Simulation summary

Compound & Space group & Case & Theory & Remark & Result \\
\hline
Sr$_{2}$RuCoO$_{6}$ & No. 12 & neutral V$_{Co}$, periodic cell with 40 atoms & DFT (PBEsol) & doubtful: the cells may be in different spin or electronic states, so their differences needn't come from the stated change & spin polarisation in the vicinity of the Fermi level 6.21 %; total magnetic moment per cell 4.108 μ_B; maximum atom-resolved spin moment 1.031 μ_B \\
Ba2Ag2NiO2Se2 & I4/mmm & As substituting for Se, 1 in 8 & HSE06 hybrid DFT & doubtful & spin polarisation in the vicinity of the Fermi level 8.35 % \\
Ti$_{2}$FeCoSb$_{2}$ & No. 160 & neutral V$_{Sb}$ (next to 1 Co and 3 Fe), periodic cell with 24 atoms & r2SCAN+rVV10 & doubtful & spin polarisation in the vicinity of the Fermi level -42.49 %; total magnetic moment per cell 3.032 μ_B; maximum atom-resolved spin moment 2.349 μ_B \\
V3Rh5 & Amm2 & neutral V vacancy (site 2 of 3), 32-atom cell & r2SCAN+D3(BJ)-ATM & - & spin polarisation in the vicinity of the Fermi level 7.34 %; maximum atom-resolved spin moment 1.620 μ_B \\
MnAu$_{8}$Cu$_{2}$ & - & (110) thin film, about 8 Å thick, orientation given in the ordered crystal's axes, with mercury in place of the outermost gold & BEEF-vdW & doubtful & spin polarisation in the vicinity of the Fermi level 0.05 % \\
(100) GdCr$_{2}$Si$_{2}$ surface & No. 139 & 3.8-Å-thick slab & DFT (PBEsol) & doubtful & spin polarisation in the vicinity of the Fermi level 2.02 % \\
Sc2CoAl3 & P63/mmc & neutral Co-on-Sc antisite, 36-atom cell & HSE06 hybrid DFT & - & spin polarisation in the vicinity of the Fermi level 4.20 %; maximum atom-resolved spin moment 1.982 μ_B \\
L21 MnCo$_{2}$Sn & - & Rh$_{Co}$, 1/16 substitution & DFT (PBEsol) & doubtful: the average over energy may be far from the value at the Fermi level itself, and can even change the other way & spin polarisation in the vicinity of the Fermi level 49.08 % \\